Calculated properties

According to DFT (PBEsol), tetragonal Be1 Ge2 Mg1 P4 (I-4) (-3.6% biaxial strain in the (001) plane) (remark: doubtful) has a mean high-frequency relative permittivity of 10.90 and a long-wavelength refractive index n_∞ averaged over polarisation directions of 3.302.
According to r2SCAN meta-GGA, TiPtS2Se2 (P3m1) (-1% uniaxial strain along [1-100]) has a theoretical min. direct gap of 0.379 eV.
At the r2SCAN meta-GGA level, rhombohedral InCu₃O₂ (indium copper oxide) (R-3m) shows a minimum optical phonon frequency ω_min at the Γ point (imaginary modes negative) of 61.80 cm^-1.
According to DFT (PBEsol), monoclinic Ba1 Cd1 O6 Sr1 Te1 (Cm) has a minimum optical phonon frequency ω_min at the Γ point (imaginary modes negative) of 31.52 cm^-1, a mean high-frequency relative permittivity of 4.548 and a long-wavelength refractive index n_∞ averaged over polarisation directions of 2.132.
At the DFT (PBEsol) level, rhombohedral Y₃Sc₂Ga₂N₇ (yttrium scandium gallium nitride) (R-3m) shows a theoretical band gap E_g of 0.42 eV.
According to HSE06 hybrid DFT, tetragonal intermetallic CaCdGa₃ (I-4m2) has a minimum optical phonon frequency ω_min at the Γ point (imaginary modes negative) of 61.08 cm^-1.
At the DFT (PBEsol) level, Co3MgC (Pm-3m) (on the lattice of Co3ZnC) shows a net magnetic moment μ of 0.20 μB per atom.
According to WC, NiAs-type IrSb (+3.6% uniaxial strain along [1-100], other dimensions held) has an average DOS within approximately ±0.2 eV of the Fermi level of 0.527 states/eV per atom and an average Fermi velocity of 6.912 10⁵ m/s.